Calculated properties

| compound | space group | system | functional | median heat-carrier MFP [nm] | median speed of heat-carrying phonons [km/s] | median τph (heat carriers) [ps] |
|---|---|---|---|---|---|---|
| GaCrV3Se8 | R3m, no. 160 | at 300 kelvin | r2SCAN | 89 | 2.5 | 32 |